Relaxed structures from a DFT study of interstitial Cu at the As core of the perfect 60° dislocation in GaAs (F-43m)

They can include metastable forms and reference structures, such as a clean host or a free molecule. Learned potentials proposed many of the starting structures, and made any amorphous part.

The defect in the dipole's cell (As288CuGa288, charge -1), relaxed in r2SCAN:
577
Lattice="18.9511 -19.7375 -0.8986 22.6495 19.7375 0.508 0 0 16.0337" pbc="T T T"
As 24.823 -0.431 -0.232
As 23.017 -3.708 0.004
Ga 18.341 -2.877 -0.006
Ga 25.325 -2.869 0.005
Ga 23.183 -6.17 0.136
As 16.101 -3.751 0.079
As 20.642 -16.859 0.206
Ga 23.017 -16.022 0.206
As 23.187 -13.558 0.233
As 25.606 -10.275 0.227
Ga 20.928 -9.451 0.218
As 20.875 -6.991 0.158
As 27.959 -6.92 0.202
Ga 16.269 -6.195 0.22
As 30.343 -3.436 0.178
Ga 16.122 -16.035 0.264
As 16.277 -13.581 0.324
Ga 25.55 -12.763 0.253
Ga 18.578 -12.739 0.262
As 18.623 -10.283 0.263
Ga 27.953 -9.436 0.272
Ga 30.301 -5.984 0.279
Ga 14.068 -9.486 0.381
As 14.013 -7.061 0.385
Ga 11.646 -3.035 0.438
As 11.784 -10.292 0.51
Ga 32.876 -2.738 0.498
Ga 9.473 -6.374 0.624
As 11.168 -0.634 0.565
As 7.159 -7.049 0.727
As 9.465 -3.985 0.749
As 40.429 -0.435 0.66
As 33.518 -0.318 0.726
Ga 35.92 0.442 0.678
As 36.466 2.867 0.833
Ga 5.164 -2.854 0.882
Ga 1.191 0.445 1.048
Ga 32.135 3.963 1.009
Ga 34.442 7.037 0.96
As 5.709 -0.435 1.075
Ga 8.124 0.38 1.141
As 8.824 2.767 1.144
As 32.13 6.355 1.063
As 29.898 3.113 1.161
Ga 29.814 10.278 1.167
Ga 11.368 3.474 1.303
As 11.319 6.015 1.261
Ga 13.657 6.935 1.342
Ga 27.563 7.078 1.251
As 13.66 9.451 1.282
As 27.521 9.498 1.264
Ga 25.327 13.591 1.345
Ga 25.454 3.742 1.412
As 18.411 6.155 1.416
As 25.316 6.189 1.357
Ga 20.717 6.984 1.41
As 20.672 9.445 1.382
Ga 16.005 10.277 1.356
Ga 22.974 10.283 1.356
As 23.026 12.739 1.384
As 16.065 12.762 1.358
Ga 18.423 13.56 1.401
As 25.499 16.044 1.422
As 16.265 2.843 1.48
As 23.217 2.861 1.509
Ga 18.57 3.691 1.503
As 18.623 16.022 1.46
Ga 20.991 16.866 1.47
As 14.458 -0.535 1.586
As 21.365 -0.44 1.748
Ga 16.697 0.402 1.668
Ga 23.623 0.42 1.731
As 28.275 -0.357 1.772
As 19.521 -3.715 2.019
Ga 21.799 -2.88 1.979
Ga 30.281 0.887 2.034
As 26.607 -3.655 2.051
Ga 14.936 -2.943 2.07
Ga 28.955 -2.765 2.117
Ga 19.532 -16.022 2.218
Ga 22.037 -12.732 2.238
As 22.092 -10.268 2.224
Ga 24.423 -9.452 2.222
As 17.421 -7.012 2.224
As 24.39 -6.977 2.156
Ga 19.7 -6.17 2.154
Ga 26.718 -6.133 2.182
As 17.201 -16.883 2.254
As 19.709 -13.563 2.259
Ga 15.179 -12.733 2.342
As 29.12 -10.313 2.296
Ga 17.482 -9.46 2.272
As 31.478 -6.884 2.313
As 15.199 -10.297 2.37
Ga 12.873 -6.284 2.412
As 12.758 -3.872 2.408
Ga 10.637 -9.528 2.539
Ga 33.855 -6.118 2.458
As 34.021 -3.638 2.507
As 10.613 -7.128 2.599
Ga 36.45 -2.862 2.571
As 36.98 -0.432 2.672
Ga 39.352 0.42 2.673
Ga 6.068 -6.212 2.757
Ga 8.445 -3.102 2.801
Ga 32.572 0.718 2.77
As 6.147 -3.78 2.86
Ga 35.46 3.782 2.858
As 35.539 6.207 2.942
As 2.268 -0.413 3.044
As 33.17 3.078 2.981
As 9.024 -0.736 3.137
Ga 4.639 0.442 3.077
As 5.199 2.866 3.105
Ga 7.642 3.631 3.149
Ga 30.994 7.112 3.092
As 30.964 9.515 3.148
Ga 28.766 3.906 3.18
As 7.759 6.118 3.165
As 28.716 6.315 3.238
Ga 10.139 6.9 3.245
As 12.679 2.718 3.336
Ga 12.49 10.328 3.267
Ga 26.392 10.307 3.285
As 26.421 12.743 3.332
As 26.601 2.914 3.421
Ga 15 3.645 3.445
As 14.883 6.126 3.368
As 21.886 6.16 3.418
Ga 17.212 6.97 3.408
Ga 24.165 7.007 3.365
As 17.183 9.445 3.368
As 24.113 9.457 3.352
Ga 19.51 10.266 3.386
As 19.572 12.73 3.401
Ga 21.898 13.567 3.398
Ga 24.426 16.892 3.442
Ga 13.144 0.257 3.465
As 19.774 2.859 3.53
Ga 22.049 3.704 3.499
As 22.095 16.024 3.462
As 17.901 -0.443 3.72
Ga 20.165 0.413 3.713
Ga 27.05 0.496 3.726
As 24.824 -0.431 3.774
As 23.017 -3.708 4.011
Ga 18.341 -2.878 4.002
Ga 25.325 -2.869 4.013
Ga 23.183 -6.17 4.144
As 16.103 -3.752 4.094
As 20.641 -16.858 4.214
Ga 23.017 -16.022 4.213
As 23.187 -13.557 4.241
As 25.606 -10.274 4.237
Ga 20.928 -9.451 4.226
As 20.875 -6.991 4.165
As 27.958 -6.92 4.211
Ga 16.269 -6.195 4.23
As 30.343 -3.436 4.186
Ga 16.122 -16.037 4.271
As 16.278 -13.583 4.329
Ga 25.55 -12.762 4.263
Ga 18.578 -12.739 4.27
As 18.623 -10.283 4.27
Ga 27.952 -9.435 4.281
Ga 30.301 -5.984 4.288
Ga 14.07 -9.49 4.392
As 14.016 -7.067 4.398
Ga 11.642 -3.024 4.424
As 11.132 -0.651 4.407
As 11.785 -10.293 4.519
Ga 32.876 -2.738 4.507
Ga 9.471 -6.377 4.631
As 7.159 -7.052 4.735
As 40.428 -0.435 4.668
As 33.516 -0.318 4.734
Ga 35.918 0.442 4.686
As 9.47 -3.993 4.754
As 36.465 2.867 4.841
Ga 5.159 -2.855 4.89
Ga 32.135 3.962 5.018
Ga 34.442 7.037 4.969
As 5.696 -0.438 5.084
Ga 8.111 0.348 5.107
Ga 1.191 0.445 5.053
As 32.13 6.354 5.072
As 8.816 2.748 5.152
As 29.899 3.112 5.169
Ga 29.813 10.277 5.175
Ga 11.356 3.461 5.3
As 11.317 6.008 5.268
Ga 13.653 6.931 5.349
Ga 27.563 7.078 5.26
As 13.659 9.448 5.29
As 27.521 9.498 5.273
Ga 25.454 3.742 5.421
As 18.41 6.153 5.425
As 25.316 6.188 5.365
Ga 20.716 6.984 5.418
As 20.671 9.444 5.39
Ga 16.003 10.275 5.364
Ga 22.974 10.282 5.364
As 23.025 12.739 5.392
As 16.064 12.761 5.366
Ga 18.422 13.559 5.409
Ga 25.326 13.591 5.353
As 25.496 16.042 5.431
As 16.262 2.839 5.487
As 23.217 2.861 5.517
Ga 18.565 3.689 5.511
As 18.622 16.022 5.467
Ga 20.991 16.867 5.477
As 14.446 -0.538 5.568
Ga 16.679 0.394 5.678
Ga 23.625 0.42 5.738
As 21.369 -0.44 5.754
As 28.275 -0.357 5.78
As 19.523 -3.716 6.026
Ga 21.8 -2.88 5.987
Ga 30.28 0.886 6.045
As 26.606 -3.655 6.059
Ga 14.933 -2.927 6.08
Ga 28.955 -2.765 6.125
Ga 19.531 -16.021 6.226
Ga 22.036 -12.731 6.246
As 22.091 -10.267 6.233
Ga 24.422 -9.451 6.231
As 17.423 -7.013 6.233
As 24.389 -6.977 6.165
Ga 19.702 -6.171 6.162
Ga 26.717 -6.133 6.191
As 17.199 -16.882 6.263
As 19.707 -13.562 6.267
Ga 15.181 -12.74 6.349
As 29.12 -10.316 6.304
Ga 17.484 -9.461 6.281
As 31.477 -6.885 6.321
As 15.203 -10.307 6.376
Ga 12.87 -6.274 6.415
As 12.753 -3.86 6.401
Ga 10.638 -9.528 6.547
Ga 33.854 -6.118 6.466
As 34.02 -3.638 6.515
As 10.613 -7.128 6.606
Ga 36.45 -2.862 6.579
As 36.978 -0.432 6.679
Ga 39.349 0.421 6.68
Ga 6.069 -6.21 6.763
Ga 8.453 -3.098 6.799
Ga 32.572 0.717 6.779
As 6.153 -3.778 6.865
Ga 35.46 3.78 6.867
As 33.17 3.077 6.989
As 35.539 6.205 6.95
As 9.042 -0.733 7.115
As 2.261 -0.412 7.052
Ga 4.63 0.442 7.081
As 5.197 2.865 7.113
Ga 7.641 3.625 7.149
Ga 30.995 7.111 7.1
Ga 28.767 3.906 7.189
As 7.758 6.114 7.172
As 28.716 6.315 7.246
As 30.965 9.514 7.156
As 12.677 2.711 7.335
Ga 10.137 6.897 7.25
Ga 12.489 10.327 7.274
Ga 26.392 10.307 7.293
As 26.422 12.743 7.34
Ga 13.143 0.248 7.45
As 26.602 2.914 7.429
Ga 14.996 3.644 7.45
As 14.882 6.125 7.375
As 21.887 6.16 7.426
Ga 17.211 6.969 7.415
Ga 24.165 7.007 7.373
As 17.182 9.444 7.376
As 24.113 9.457 7.36
Ga 19.509 10.265 7.394
As 19.571 12.73 7.41
Ga 21.896 13.566 7.406
Ga 24.421 16.892 7.449
As 19.775 2.859 7.537
Ga 22.049 3.704 7.506
As 22.092 16.024 7.47
As 17.912 -0.445 7.718
Ga 20.171 0.413 7.718
Ga 27.05 0.496 7.735
As 24.823 -0.431 7.783
As 23.017 -3.708 8.021
Ga 18.343 -2.879 8.009
Ga 25.325 -2.869 8.021
As 16.105 -3.751 8.098
As 20.639 -16.858 8.221
Ga 23.014 -16.021 8.219
As 23.186 -13.556 8.249
As 25.606 -10.275 8.245
Ga 20.927 -9.451 8.235
As 20.874 -6.991 8.175
As 27.959 -6.921 8.22
Ga 16.271 -6.194 8.237
Ga 23.183 -6.17 8.153
As 30.343 -3.436 8.194
Ga 16.122 -16.036 8.282
As 16.277 -13.581 8.342
Ga 25.55 -12.763 8.27
Ga 18.578 -12.739 8.28
As 18.623 -10.283 8.281
Ga 27.952 -9.436 8.289
Ga 30.301 -5.984 8.296
Ga 14.073 -9.5 8.394
As 14.022 -7.08 8.389
Ga 11.645 -3.025 8.421
As 11.135 -0.65 8.406
As 11.785 -10.296 8.527
Ga 32.876 -2.738 8.515
Ga 9.471 -6.377 8.638
As 7.159 -7.053 8.742
As 40.422 -0.435 8.675
As 33.518 -0.318 8.743
Ga 35.92 0.442 8.695
As 9.471 -3.992 8.758
Ga 5.154 -2.857 8.89
As 36.466 2.867 8.85
Ga 32.135 3.961 9.026
Ga 34.442 7.034 8.977
As 5.689 -0.441 9.085
Ga 8.104 0.339 9.076
Ga 1.181 0.447 9.058
As 32.13 6.353 9.08
As 8.812 2.741 9.156
As 29.898 3.112 9.178
Ga 29.813 10.276 9.182
Ga 11.35 3.457 9.292
As 11.317 6.004 9.275
Ga 27.563 7.077 9.267
As 13.659 9.448 9.298
As 27.521 9.497 9.281
Ga 25.454 3.742 9.429
As 18.411 6.154 9.432
As 25.315 6.188 9.373
Ga 13.653 6.931 9.354
Ga 20.716 6.984 9.426
As 20.671 9.445 9.398
Ga 16.003 10.275 9.372
Ga 22.973 10.282 9.372
As 23.024 12.738 9.4
As 16.064 12.76 9.374
Ga 18.421 13.559 9.417
Ga 25.325 13.589 9.36
As 25.492 16.041 9.437
As 16.264 2.838 9.492
As 23.217 2.861 9.525
Ga 18.567 3.69 9.517
As 18.62 16.022 9.476
Ga 20.988 16.866 9.485
As 14.47 -0.537 9.56
Ga 16.7 0.392 9.674
Ga 23.625 0.42 9.747
As 21.368 -0.439 9.763
As 28.274 -0.357 9.789
As 19.522 -3.715 10.036
Ga 21.8 -2.88 9.997
As 26.607 -3.655 10.068
Ga 14.945 -2.926 10.089
Ga 28.955 -2.765 10.133
Ga 30.28 0.886 10.052
Ga 19.532 -16.022 10.235
As 22.092 -10.267 10.241
Ga 24.423 -9.452 10.239
As 17.42 -7.011 10.243
As 24.389 -6.977 10.173
Ga 19.701 -6.17 10.172
Ga 26.717 -6.133 10.199
As 17.2 -16.883 10.272
As 19.708 -13.563 10.276
Ga 22.037 -12.732 10.255
As 29.12 -10.318 10.312
Ga 17.482 -9.459 10.29
As 31.477 -6.886 10.33
Ga 15.179 -12.733 10.361
As 15.199 -10.297 10.391
Ga 12.882 -6.309 10.409
As 12.777 -3.902 10.371
Ga 33.854 -6.118 10.474
As 34.02 -3.639 10.524
Ga 10.637 -9.532 10.554
As 10.614 -7.132 10.612
Ga 36.45 -2.863 10.588
As 36.979 -0.433 10.689
Ga 39.351 0.42 10.691
Ga 6.066 -6.216 10.77
Ga 8.438 -3.114 10.794
Ga 32.572 0.718 10.787
As 6.139 -3.783 10.87
Ga 35.46 3.781 10.876
As 33.17 3.078 10.998
As 35.539 6.207 10.96
As 8.959 -0.729 11.127
As 2.251 -0.413 11.056
Ga 4.613 0.447 11.074
As 5.193 2.865 11.118
Ga 30.994 7.109 11.108
Ga 7.639 3.622 11.153
Ga 28.766 3.905 11.197
As 7.757 6.111 11.18
As 30.963 9.512 11.164
As 12.685 2.749 11.349
As 28.715 6.314 11.255
Ga 10.137 6.893 11.258
Ga 12.489 10.326 11.282
Ga 26.391 10.305 11.301
As 26.418 12.741 11.347
As 26.601 2.913 11.438
As 14.887 6.135 11.383
As 21.887 6.16 11.435
Ga 17.216 6.974 11.424
Ga 24.165 7.007 11.382
As 17.184 9.447 11.384
As 24.112 9.456 11.368
Ga 19.511 10.267 11.403
As 19.571 12.731 11.418
Ga 21.896 13.566 11.414
Ga 13.274 0.343 11.457
As 19.776 2.86 11.544
Ga 15.018 3.659 11.459
Ga 22.05 3.704 11.515
As 22.091 16.024 11.478
Ga 24.42 16.891 11.456
As 17.91 -0.443 11.728
Ga 20.171 0.415 11.729
Ga 27.049 0.495 11.744
As 24.823 -0.431 11.792
As 23.017 -3.708 12.029
Ga 18.344 -2.876 12.02
Ga 25.325 -2.869 12.03
As 16.104 -3.748 12.111
As 11.215 -0.758 12.067
As 20.641 -16.858 12.231
Ga 23.016 -16.023 12.228
Ga 20.927 -9.451 12.244
As 20.875 -6.991 12.183
As 27.959 -6.921 12.228
Ga 16.268 -6.193 12.248
Ga 23.183 -6.17 12.162
As 30.343 -3.436 12.203
Ga 16.122 -16.036 12.29
As 16.277 -13.581 12.349
As 23.187 -13.558 12.258
Ga 25.55 -12.764 12.278
Ga 18.578 -12.739 12.288
As 18.623 -10.283 12.288
As 25.606 -10.276 12.253
Ga 27.952 -9.436 12.296
Ga 30.301 -5.984 12.305
Ga 14.068 -9.485 12.412
As 14.012 -7.06 12.416
Ga 11.655 -3.13 12.387
As 11.785 -10.292 12.536
Ga 32.876 -2.739 12.524
Ga 9.468 -6.388 12.644
As 7.155 -7.057 12.75
As 40.428 -0.435 12.686
Ga 35.919 0.442 12.704
As 9.456 -4 12.757
As 33.517 -0.318 12.751
Ga 5.151 -2.861 12.899
As 36.466 2.867 12.859
Ga 32.135 3.962 13.035
Ga 34.443 7.037 12.986
As 5.658 -0.438 13.08
Ga 1.191 0.445 13.073
Ga 8.051 0.356 13.111
As 32.13 6.355 13.089
As 8.808 2.741 13.166
As 29.898 3.113 13.187
Ga 29.811 10.272 13.191
Ga 11.357 3.458 13.325
As 11.318 6.004 13.286
Ga 27.562 7.076 13.276
As 13.659 9.449 13.306
As 27.519 9.496 13.289
Ga 25.453 3.741 13.437
As 18.412 6.156 13.441
As 25.315 6.187 13.382
Ga 13.656 6.932 13.366
Ga 20.718 6.985 13.435
As 20.671 9.445 13.407
Ga 16.004 10.276 13.381
Ga 22.974 10.282 13.381
As 23.023 12.738 13.408
As 16.064 12.761 13.383
Ga 18.422 13.56 13.426
Ga 25.324 13.588 13.369
As 25.49 16.04 13.446
As 16.269 2.844 13.503
As 23.217 2.86 13.533
Ga 18.573 3.693 13.527
As 18.622 16.022 13.485
Ga 20.991 16.866 13.495
As 14.452 -0.52 13.597
Ga 16.7 0.398 13.685
As 21.367 -0.44 13.773
As 28.274 -0.356 13.798
Ga 23.624 0.42 13.756
As 19.522 -3.715 14.045
Ga 21.801 -2.88 14.005
As 26.607 -3.655 14.076
Ga 14.936 -2.923 14.093
Ga 28.955 -2.765 14.142
Ga 30.28 0.887 14.062
Ga 19.532 -16.022 14.244
As 22.092 -10.268 14.249
Ga 24.423 -9.452 14.247
As 17.421 -7.012 14.25
As 24.39 -6.977 14.181
Ga 19.701 -6.17 14.18
Ga 26.718 -6.133 14.207
As 17.2 -16.883 14.28
As 19.708 -13.563 14.284
Ga 22.037 -12.733 14.263
As 29.12 -10.316 14.32
Ga 17.483 -9.46 14.298
As 31.478 -6.885 14.338
Cu 11.082 -0.46 14.316
Ga 15.18 -12.735 14.368
As 15.2 -10.299 14.398
Ga 12.868 -6.263 14.437
As 12.747 -3.839 14.423
Ga 33.855 -6.118 14.483
As 34.021 -3.638 14.532
Ga 10.639 -9.525 14.564
As 10.612 -7.123 14.624
Ga 36.451 -2.863 14.596
As 36.98 -0.433 14.698
Ga 39.352 0.42 14.699
Ga 6.064 -6.22 14.78
Ga 8.44 -3.137 14.811
Ga 32.572 0.718 14.796
As 6.137 -3.787 14.879
Ga 35.46 3.781 14.884
As 33.17 3.078 15.006
As 35.539 6.206 14.968
As 8.891 -0.741 15.146
As 2.266 -0.413 15.072
Ga 4.637 0.444 15.106
As 5.197 2.867 15.129
Ga 30.995 7.113 15.117
Ga 7.638 3.626 15.165
Ga 28.766 3.907 15.206
As 7.759 6.114 15.188
As 30.965 9.516 15.173
As 28.716 6.316 15.264
Ga 10.138 6.897 15.267
Ga 12.49 10.327 15.291
Ga 26.391 10.304 15.31
As 12.693 2.735 15.371
As 26.601 2.914 15.446
As 14.888 6.135 15.393
As 21.886 6.16 15.444
Ga 17.216 6.975 15.433
Ga 24.164 7.006 15.391
As 17.184 9.448 15.393
As 24.112 9.455 15.377
Ga 19.512 10.267 15.412
As 19.572 12.731 15.427
As 26.417 12.739 15.356
Ga 21.898 13.567 15.423
Ga 13.229 0.299 15.536
Ga 15.016 3.659 15.469
Ga 22.05 3.704 15.524
As 22.094 16.024 15.488
Ga 24.424 16.892 15.469
As 19.775 2.859 15.555
As 17.903 -0.443 15.741
Ga 20.167 0.413 15.738
Ga 27.049 0.496 15.752
